We ran ωB97X-D3(BJ) on gaseous NbCl5(OH2)⁺ (doublet, cation of: aquapentachloroniobium) and found that its ZPE correction is 0.869 eV.
We ran ωB97M-V//ωB97X-D3(BJ) on loss of a neutral Cl atom from gaseous SiCl⁻ to give Si⁻ (remark: not checked against measurements) and found that its dissociation energy D_0 is 4.30 eV.
When gaseous P(OEt)2 (name: diethoxophosphorus) is calculated with binary-encounter-Bethe (BEB) theory on Hartree-Fock orbitals with an ωB97M-V threshold (remark: not checked against measurements), the maximum total electron-impact ionization cross section is 16.3 Å² and the electron energy at the peak of the ionisation cross section is 80 eV.
When a C_i center in tellurobismuthite (bismuth telluride) is calculated with r2SCAN+rVV10, the r_min(C–Te), charge state q = +4 is 2.21 Å, the r_min(C–Te), charge state q = +3 is 2.10 Å, the r_min(C–Te), charge state q = +2 is 2.23 Å and the r_min(C–Te), charge state q = -2 is 2.12 Å.
When propane adsorbed on hydroxylated α-Al2O3(0001), with 15.3 bridging OH per nm² (0.73 intact molecules per nm²) is calculated with r2SCAN+rVV10 (remark: not checked against measurements), the adsorption energy E_ads (negative = exothermic) is -0.34 eV.
When an O atom (bonded to 2 In and 1 Ga; to 3 In and 1 Ga without the defect; 2.27 Å from the defect) at an O vacancy (charge +2; the missing O was bonded to 2 In and 1 Ga; nearest metals In at 2.0 Å, In at 2.2 Å, Ga at 2.3 Å, In at 3.6 Å and Zn at 3.8 Å) in amorphous In-Ga-Zn-O (In:Ga:Zn = 10:1:1) is calculated with LAK on r2SCAN geometries (remark: such values missed their lab check; a learned potential made the glass; includes a lasting rearrangement of the glass), the NQCC C_Q for ¹⁷O is 5.45 MHz.
When the aqueous half-reaction [Cu(C4H4O6)(H2O)3] + e⁻ ⇌ [Cu(C4H4O6)(H2O)2]⁻ + H2O (ligand, in any protonation state: L-tartrate) is calculated with ωB97M-V/SMD//B3LYP-D4 with no outer waters and a literature proton hydration energy (remark: this method missed its lab check; the method's mean absolute error on like measurements is 0.49 V), the standard reduction potential on the SHE scale is 0.19 V.
When a self-supporting film (orientation (111), thickness 0.66 nm) of rhodium [#225] (number of atomic layers: 3, T: 300 K, transport axis: [10-1]) is calculated with PBEsol + non-self-consistent spin-orbit coupling on rescaled r2SCAN geometries (remark: not checked against measurements), the G_ball/W (ΔEF = -0.2 eV) is 18.9 G₀/nm, the G_ball/W (ΔEF = -0.1 eV) is 18.7 G₀/nm, the G_ball/W (ΔEF = +0.1 eV) is 16.9 G₀/nm and the G_ball/W (ΔEF = +0.2 eV) is 16.8 G₀/nm.
When polar orthorhombic (Pca21) HfO2 with Gd on 12.5% of the cation sites and Nb on 12.5% of the cation sites (at zero stress, one Hf24Gd4Nb4O64 SQS realization, spatially uniform switching, roles of polar and spacer layers exchanged) is calculated with DFT (LDA) (remark: not checked against measurements), the transition-state energy for polarization switching, relative to the initial polar state is 45.5 meV per formula unit, the E_reversed − E_initial (dopants fixed in place) is -7.0 meV per formula unit and the spontaneous polarisation along c, taken as half the switched charge is 55.8 μC cm⁻².
We ran HSE06 on r2SCAN+rVV10 geometries on antipolar orthorhombic Pbca HfO2 with a barium cation fraction of 3.12% and a compensating oxygen-vacancy concentration of 1.56% of O sites (on a (111) polar-phase template at +2% epitaxial strain, in its own energetically favored orientation, one Hf31BaO63 quasirandom configuration) (remark: not checked against measurements) and found that its theoretical Eg (counting any defect levels) is 5.77 eV.
When the reaction cyclo[CH(SiH)CHCHCHCH]* → (Cp)* + SiH* on Si-terminated CoSi2(111) is calculated with r2SCAN+rVV10//rev-vdW-DF2 (remark: the same calculation in rev-vdW-DF2 missed its lab check; the barrier may be too low, as DFT didn't follow the whole path), the forward activation barrier from the adsorbed reactant is 0.83 eV.
We ran DFT-PBEsol on the rock-salt TaN(111)–fcc Rh(111) boundary where TaN ends in a plane of N atoms (bottom-up sequence, lattice matching 3:4 (surface cells), largest strain 0.1%, in-plane rotation of close-packed rows 30° per successive crystal) (remark: the same calculation in r2SCAN missed its lab check; an idealized interface; a lower structure may exist) and found that its work of adhesion (WoA) at the bottom TaN/top Rh interface is 1.69 J m⁻².